First-principles data

crystal & symmetry & case & theory & remark & result \\
\hline
Co2In3 & P-3m1 & - & DFT (PBEsol) & without LO-TO splitting & maximum zone-center phonon frequency (no LO-TO splitting) 230 1/cm \\
TiPd7 & Fm-3m & -1.5% biaxial strain in the (001) plane & r²SCAN+SOC & - & average volume per atom 14.7 Å³/atom \\
InAl3N2Sb2 & R3m & - & TASK & - & electronic DOS in a window of about ±0.2 eV centered on the Fermi energy 0.102 states/eV per atom \\
MgBeZnSe$_3$ & #156 & +2.4% shear strain between [1-100] and [0001] & r2SCAN meta-GGA & - & minimum optical phonon frequency ω$_{min}$ at the Γ point (imaginary modes negative) 47.03 1/cm; mean clamped-ion dielectric constant 5.346; orientationally averaged refractive index in the long-wavelength limit 2.312 \\
MgLu$_2$SiO$_6$ & #148 & - & r2SCAN meta-GGA & - & computed energy band gap 6.00 eV \\
Sc$_2$ZrZn & #99 & - & DFT (PBEsol) & - & average volume per atom 20.7 Å³/atom \\
LuScSe$_2$ & #123 & - & DFT-LDA & - & computed energy band gap 0.00 eV \\
rock-salt TiN & #225 & +1.5% biaxial strain in the (001) plane, other dimensions held & GFN1-xTB (tight binding) & - & energy difference ΔE with respect to the unstrained lattice 7.674 meV per atom; mean in-plane stress σ$_∥$ (positive = tensile) 7.445 GPa \\
WZrS$_2$Se$_2$ & #156 & on the lattice of WVS2Se2 & mBEEF & - & electronic DOS in a window of about ±0.2 eV centered on the Fermi energy 0.199 states/eV per atom \\
K$_2$CoF$_2$Br$_2$ & #12 & +1% biaxial strain in the (001) plane & HSE06 hybrid DFT & - & maximum site-projected spin moment 2.632 μ_B; energy difference ΔE with respect to the unstrained lattice 0.638 meV per atom; mean in-plane stress σ$_∥$ (positive = tensile) 0.442 GPa \\
ordered CdS$_{0.2}$Te$_{0.8}$ & #160 & +0.8% uniaxial strain along [1-100] & Stillinger-Weber (force field) & without LO-TO splitting & maximum zone-center phonon frequency (no LO-TO splitting) 330 1/cm \\
ordered Ba$_{0.2}$Ca$_{0.8}$Te & #12 & -1.5% biaxial strain in the (001) plane & DFT (PBEsol) & - & total (electronic + ionic) dielectric constant 12.7 \\
CdHg$_2$Cu$_2$Te$_5$ & #160 & - & DFT (PBEsol) & - & electronic DOS in a window of about ±0.2 eV centered on the Fermi energy 0.485 states/eV per atom \\
GaAlNAs & #31 & - & DFT (PBEsol) & - & enthalpy of formation -0.55 eV/atom \\
Ca2HfVN4 & P2/m & on the lattice of Ca2HfTaN4 & DFT-LDA & - & net magnetic moment μ 0.05 Bohr magnetons per atom \\
Pd$_2$PtAu & #123 & - & WC & - & electronic DOS in a window of about ±0.2 eV centered on the Fermi energy 1.563 states/eV per atom; average v$_F$ 2.685 10⁵ m/s \\
ordered LaIn$_{0.5}$Ga$_{1.5}$Al$_2$ & #38 & +1.6% uniaxial strain along [001], other dimensions held & SCAN & - & computed energy band gap 0.00 eV \\
MgHfPd$_2$ & #225 & - & HSE06 hybrid DFT & - & average volume per atom 17.1 Å³/atom \\
SrMgAu$_2$ & #123 & - & DFT-LDA & - & electronic DOS in a window of about ±0.2 eV centered on the Fermi energy 0.451 states/eV per atom \\
Ti8ZnCd & Cmmm & - & optB88-vdW & - & electronic DOS in a window of about ±0.4 eV centered on the Fermi energy 1.293 states/eV per atom \\
Nb$_3$AsN & #221 & - & r2SCAN meta-GGA & - & computed energy band gap 0.00 eV \\
Ti$_4$PtAg & #123 & - & HSE06 hybrid DFT & without LO-TO splitting & maximum zone-center phonon frequency (no LO-TO splitting) 337 1/cm \\
ScGaAlN$_3$ & #156 & +1% uniaxial strain along [1-100] & WC & - & computed direct gap E$_g$,dir 1.890 eV \\
HgZn$_5$Se$_2$Te$_4$ & #156 & - & DD-RSH-CAM & - & computed direct gap E$_g$,dir 1.509 eV \\